Within hybrid DFT (HSE06), W on Ge's site in diamond-cubic Ge (Fd-3m) (at the measured lattice, charge -1, spin 1/2, about D2d symmetry, nucleus: Ge with 4 Ge at 2.45 Å, 4.01 Å from the atom with the most spin, mean of 4 alike) (remark: the isotropic part lacks core polarization) is found to have a ⁷³Ge Fermi contact hyperfine interaction of -17.8 MHz and an anisotropic ⁷³Ge hyperfine coupling constant b (A∥ = a + 2b) of -0.88 MHz. The H–N complex (H_i–N_O) in quartz-type GeO2 (charge +1, spin 1/2, about C1 symmetry, nucleus: Ge with 3 O at 1.71 to 1.73 Å and 1 N at 1.91 Å, 1.91 Å from the atom with the most spin, mean of 2 alike) was studied in r2SCAN on HSE06 geometries (remark: the isotropic part lacks core polarization), where its ⁷³Ge Fermi contact hyperfine interaction equals 12.7 MHz and its anisotropic ⁷³Ge hyperfine coupling constant b (A∥ = a + 2b) equals 0.66 MHz. Fe on the Si site (Fe_Si) in zinc-blende SiGe (an ordered alloy, charge -2, spin 2, about Td symmetry, nucleus: Ge with 4 Si at 2.40 Å, 9.09 Å from the atom with the most spin, mean of 12 alike) was studied in hybrid DFT (HSE06) (remark: the isotropic part lacks core polarization), where its ⁷³Ge Fermi contact hyperfine interaction equals 1.21 MHz and its anisotropic ⁷³Ge hyperfine coupling constant b (A∥ = a + 2b) equals -0.01 MHz.